Calculated properties

With PET-MAD-S 1.6 (machine-learned potential), we obtain for Mg2GeSe4 [Fd-3m] (at 3 GPa) a volume of 22.0 Å³/atom. Calculations on La2Rh [No. 58] with DFT (PBEsol) yield a Poisson's ratio (Hill average) of 0.337, a longitudinal speed of sound in a polycrystal of 3.089 km/s, a transverse speed of sound in a polycrystal of 1.533 km/s and an elastic Debye temperature of 162.6 K. With DFT (r2SCAN), we obtain for InAlPAs [No. 26] a density of 4.256 g/cm³, a mean distance to the nearest neighbour of 2.454 Å, a lattice constant a of 4.058 Å, a lattice constant b of 7.078 Å, a lattice constant c of 6.730 Å and a mean distance from the As site to its 4 nearest neighbours of 2.531 Å. With r2SCAN-L, we obtain for ZrSe [No. 63] a volume of 20.1 Å³/atom. With PET-OMAD-S (machine-learned potential), we obtain for TlSe-type InGaSe2 [I4/mcm] a volume of 24.6 Å³/atom. With DFT (PBEsol), we obtain for CdMg3S2Te2 [No. 6] a volume of 28.0 Å³/atom. Calculations on GeSiC2 [No. 187] with rev-vdW-DF2 (remark: without LO-TO splitting) yield a highest zone-center phonon frequency of 910 cm-1. With r2SCAN+D3(BJ), we obtain for Hf2ZrS3Se3 [No. 156] (at p = 2 GPa) a lowest optical phonon at the zone centre (negative if imaginary) of 24.70 cm⁻¹. Calculations on TaTiW2 [Fm-3m] with DFT (r2SCAN) yield a bulk modulus of 227 GPa. With BLYP+SOC, we obtain for MgHg3Se2Te2 [No. 156] (at p = 8 GPa) a calculated band gap of 0.00 eV. With r2SCAN+D3(BJ)+SOC, we obtain for TaNb2C2 [No. 166] a calculated band gap of 0.00 eV. With hybrid DFT (HSE06), we obtain for BiSbTe3 [No. 11] a calculated smallest direct gap of 1.068 eV. Calculations on YLu5Ru4In2 [No. 139] with DFT (PBEsol) yield a density of states within about 0.4 eV of the Fermi level of 0.499 states/eV per atom, a shear modulus (Hill average) of 50.72 GPa, a Young's modulus (Hill average) of 130.4 GPa, a highest zone-centre vibration of the computed cell of 198.8 cm⁻¹, an energy of mixing from Y3Ru2In and Lu3Ru2In in the P4/mmm structure of 7.623 meV/atom and a Poisson's ratio (Hill average) of 0.286. With PET-OMat-S (machine-learned potential), we obtain for Hf8Al3Pb [No. 89] a shear modulus (Hill average) of 59.88 GPa, a Young's modulus (Hill average) of 150.9 GPa, a highest zone-centre vibration of the computed cell of 353.1 cm⁻¹, an energy of mixing from Hf2Pb and Hf2Al in the I4/mcm structure of -33.25 meV/atom, a Poisson's ratio (Hill average) of 0.260 and a longitudinal speed of sound in a polycrystal of 4.053 km/s. With SOGGA, we obtain for Ge2MnSe4 [No. 166] (at p = 2 GPa) a net magnetic moment of 0.47 μB/atom. With PET-MAD-S 1.6 (machine-learned potential), we obtain for MgCdZnO3 [No. 44] (remark: without LO-TO splitting) a highest zone-center phonon frequency of 565 cm-1.